Calculated properties

We ran TPSS on full-Heusler GaRu₂V and found that its DOS within ~0.4 eV of EF is 0.294 states/eV per atom.
When Al₅InP₃Sb₃ (P3m1) is calculated with GGA-PBEsol, the DOS within ~0.4 eV of EF is 0.091 states/eV per atom.
We ran HSE on AlTeS (P2₁/c) (remark: doubtful) and found that its DOS within ~0.4 eV of EF is 0.177 states/eV per atom.
When TaNb2Si6 (C222) is calculated with DFT-LDA, the DOS within ~0.4 eV of EF is 0.317 states/eV per atom.
When InNi₂Co₂U (Pm) is calculated with v2-sregTM, the DOS within ~0.4 eV of EF is 1.142 states/eV per atom.
We ran r2SCAN+rVV10 on Zr2TiPtSe8 (P2/m) (at 2 GPa) (remark: doubtful: the average over energy may be far from the value at the Fermi level itself, and can even change the other way) and found that its DOS within ~0.4 eV of EF is 0.180 states/eV per atom.
We ran GGA-PBEsol on RuPdF₆ (P-3) and found that its DOS within ~0.4 eV of EF is 0.563 states/eV per atom, its spin polarisation of the electronic states near the Fermi level is -34.22 % and its maximum atom-resolved spin moment is 0.949 μ_B.
When BiSn₂Pd₈ (C2/m) is calculated with r²SCAN, the DOS within ~0.4 eV of EF is 0.424 states/eV per atom.
When V₃MoS₆Se₂ (C2/m) is calculated with GGA-PBEsol, the DOS within ~0.4 eV of EF is 0.641 states/eV per atom.
When Bi₂SbS₄ (Imma) is calculated with DFT-LDA, the DOS within ~0.4 eV of EF is 0.336 states/eV per atom.
We ran rev-vdW-DF2 on Mo₃TiSe₂Te₆ (P3m1) (biaxial ε∥ = -1.5%, (0001) plane) and found that its DOS within ~0.4 eV of EF is 0.385 states/eV per atom, its E_strain is 5.176 meV atom⁻¹ and its avg. in-plane stress (+ = tension) is -2.196 GPa.
We ran r²SCAN on Co₄NbGe₆ (I-42m) (remark: doubtful: the average over energy may be far from the value at the Fermi level itself, and can even change the other way) and found that its DOS within ~0.4 eV of EF is 0.552 states/eV per atom.
We ran DFT-LDA on Re₂Mo₂S₇Se (P3m1) and found that its DOS within ~0.4 eV of EF is 0.524 states/eV per atom.
When Mn5Co6Cd (Cmmm) is calculated with r²SCAN, the DOS within ~0.4 eV of EF is 0.871 states/eV per atom, the spin polarisation of the electronic states near the Fermi level is 19.90 % and the maximum atom-resolved spin moment is 3.296 μ_B.
We ran optPBE-vdW on Al₇Ta₆ (R-3m) (under uniaxial strain of -3% in the [11-20] direction, other dimensions fixed) and found that its DOS within ~0.4 eV of EF is 0.590 states/eV per atom, its E_strain is 14.36 meV atom⁻¹ and its uniaxial stress σ (positive in tension) is -9.762 GPa.
We ran optPBE-vdW on TiHf₂Zr₃Ge₂P (Ama2) and found that its DOS within ~0.4 eV of EF is 0.472 states/eV per atom.